Formula & Space group & System & Method & Result & experiment \\
\hline
tau-MnAl & - & - & r²SCAN, from the optical spectrum & intraband plasma energy ħω_p 4.11 eV & - \\
AgGaSiO$_4$ & R3c & - & GGA-PBEsol & shear elastic modulus 19 GPa; Young's modulus (Y) 52 GPa & - \\
WNi$_6$Al & P4/mmm & - & r²SCAN, quasi-harmonic to first order & average linear CTE at 300 K (r2SCAN) 9.46 ppm/K; average linear thermal expansion coefficient from 300 to 1000 K calculated with r2SCAN 10.2 ppm/K; r2SCAN Grüneisen parameter γ at 300 K 1.88; r2SCAN thermal pressure coefficient at 300 K 6.40 MPa/K & - \\
NaCd$_4$As$_3$ & R-3m & - & Meep, on r²SCAN & 365 nm extinction ratio as a wire-grid polarizer 33.5 dB; transmission of the wire grid at 365 nm 64 % & - \\
BaIn$_4$Te$_7$ & Pmn2$_1$ & - & r²SCAN+rVV10 & electron effective mass in the lightest direction 0.15 m₀; electron effective mass in the heaviest direction 1.80 m₀; CB to CB+1 separation ΔE at the CBM k-point 0.22 eV; smallest splitting between the lowest and next conduction bands near the conduction band minimum 0.17 eV; absolute CBM offset between spin channels 0.00 eV; smallest principal effective mass of holes 0.32 m₀ & - \\
Sb$_3$O$_3$Se & R-3 & - & r2SCAN meta-GGA & formation energy per atom -0.89 eV per atom & - \\
bunsenite (NiO) & - & - & r²SCAN+rVV10 & incompressibility 224 GPa & bulk modulus 205 GPa (bunsenite, single crystal, 298 K, adiabatic) \\
Ba3Bi2NbO9 & C2/m & - & r²SCAN+rVV10 & theoretical band-gap energy 0.88 eV & - \\
ScZrBi & I4/mmm & (001) facet & r2SCAN meta-GGA & work function Φ 2.89 eV & - \\
Cu$_2$In$_2$SeS$_3$ & C2 & - & r²SCAN with the gap of HSE06, with independent particles & n$_{max}$ at 1550 nm 2.83 & - \\
Ta$_3$Al$_2$C & P4$_1$32 & - & the Boltzmann equation for a metal (r²SCAN, scaled by Ziman's formula, with PBEsol's spin-orbit correction) & r2SCAN Ziman electron-phonon resistivity at 77 K, SOC-corrected where applicable 13.77 μΩ·cm & - \\
ThHfN$_2$ & R-3m & - & the Boltzmann equation for a metal (r²SCAN, scaled by Ziman's formula, with PBEsol's spin-orbit correction) & r2SCAN Ziman electron-phonon resistivity at 77 K, SOC-corrected where applicable 1.17 μΩ·cm & - \\